{"compound": "Ti₆ZnAs₂", "space_group": "P31m, #157", "system": "neutral Ti-on-Zn antisite (TiZn), 54-site supercell, all Δμ = 0 relative to the elemental phases", "method": "r2SCAN+SOC", "remark": "doubtful: it includes the strain energy of another functional's geometry", "formation enthalpy [eV]": 1.2}
{"compound": "AuSn₂Sb", "space_group": "R-3m, #166", "system": "(10-10) surface, 6.1-Å-thick slab", "method": "PBEsol", "average DOS within approximately ±0.2 eV of the Fermi level [states/eV per atom]": 0.396}
{"compound": "tungsten monohydride (WH)", "space_group": "P-3m1, #164", "system": "Ta substitutional on W (TaW), sublattice concentration 1/18", "method": "PBEsol", "substitution energy E_sub [eV]": -0.2}
{"compound": "MgCd₄S₃Se₂", "space_group": "P1, #1", "system": "neutral Se vacancy (VSe) (next to 3 Cd and 1 Mg), 30-site supercell, all Δμ = 0 relative to the elemental phases", "method": "r2SCAN", "formation enthalpy [eV]": 3.2}
{"compound": "NbW₃Mo₆", "space_group": "P2₁/m, #11", "system": "(010) surface, 8.9-Å-thick slab", "method": "PBEsol", "average DOS within approximately ±0.2 eV of the Fermi level [states/eV per atom]": 0.751}
{"compound": "Zr₂Pd₂Au", "space_group": "Cmcm, #63", "method": "r2SCAN", "atomic volume [Å3/atom]": 18}
{"compound": "Co5Ni2", "space_group": "C2/m", "method": "PET-OMat-S (machine-learned potential)", "atomic volume [Å3/atom]": 11}
{"compound": "InAlAsSb", "space_group": "Pmn2₁, #31", "system": "(110) surface, 11.2-Å-thick slab", "method": "N12-SX", "ionisation energy [eV]": 5.1}
{"compound": "NiNbGe2", "space_group": "P4/nmm", "system": "neutral Ge vacancy (4-fold site), 32-atom cell", "method": "HSE06", "average DOS within approximately ±0.4 eV of the Fermi level [states/eV per atom]": 0.348, "near-E_F spin polarization [%]": -10.99, "maximum site-projected spin moment [μ_B]": 0.575}
{"compound": "Hf₄ZnC₂Sb", "space_group": "P-6m2, #187", "system": "Nb substitutional on Hf (NbHf) (site 1 of 2), sublattice concentration 1/16", "method": "SOGGA", "substitution energy E_sub [eV]": 0.6}
{"compound": "CdAs2", "space_group": "I4122", "system": "Pt substituting for As, 1 in 16", "method": "r2SCAN", "substitution energy E_sub [eV]": 1.5}
{"compound": "RbAgI₂", "space_group": "I-4m2, #119", "system": "neutral Ag interstitial (Agᵢ), 36-site supercell, all Δμ = 0 relative to the elemental phases", "method": "r2SCAN", "formation enthalpy [eV]": 2.1}
{"compound": "Mn5Si3-type Y₅Si₃", "system": "Nb substitutional on Si (NbSi), sublattice concentration 1/12", "method": "r2SCAN", "lattice constant a [angstrom]": 8.462, "unit-cell edge length c [angstrom]": 6.397, "avg. dopant–NN distance (11 neighbors) [angstrom]": 3.157, "volumetric strain based on volume per atom [%]": 0.424}
{"compound": "LaPdGe₂", "space_group": "Cmcm, #63", "method": "r2SCAN+D3(BJ)", "heat of formation [eV atom⁻¹]": -0.9}
{"compound": "Tl2MnSnCl6", "space_group": "R-3", "system": "(11-20) surface, 3.7 Å film", "method": "r2SCAN", "remark": "not the ground state", "E_vac − E_CBM [eV]": 4.1}
{"compound": "Sr₃Si₅", "space_group": "P31m, #157", "method": "LDA", "average DOS within approximately ±0.4 eV of the Fermi level [states/eV per atom]": 0.337}
{"compound": "YRhPO", "space_group": "P4/nmm", "system": "(100) surface, 7.8 Å film", "method": "HSE06", "remark": "doubtful", "E_vac − E_CBM [eV]": 3.9}
{"compound": "Hf₄CoP", "space_group": "P4/mcc, #124", "method": "HSE06", "average DOS within approximately ±0.4 eV of the Fermi level [states/eV per atom]": 0.644}
{"compound": "Al5P3As2", "space_group": "C2", "system": "(100) surface, 8.8 Å film", "method": "r2SCAN", "ionisation energy [eV]": 5.4}
{"compound": "Sc₃As₂Te", "space_group": "C2/m, #12", "method": "r2SCAN", "atomic volume [Å3/atom]": 22}
{"compound": "Fe₂Hf₃Si₄", "space_group": "C2/m, #12", "system": "(010) surface, 3.9-Å-thick slab", "method": "MACE-MPA-0 (machine-learned potential)", "surface energy σ [J/m2]": 2.0}
{"compound": "PtTe₅", "space_group": "P2/m, #10", "system": "(100) surface, 5.1-Å-thick slab", "method": "r2SCAN+SOC", "average DOS within approximately ±0.2 eV of the Fermi level [states/eV per atom]": 0.610}
{"compound": "cubic lanthanum aluminium oxide", "method": "AM05", "remark": "doubtful", "harmonic average of the effective mass of holes over crystal directions [m0]": 0.891}
{"compound": "Ge3Si", "space_group": "P21/m", "system": "(110) surface, 10.1 Å film, hydrogen-capped", "method": "sX-LDA", "calculated energy gap [eV]": 1.4}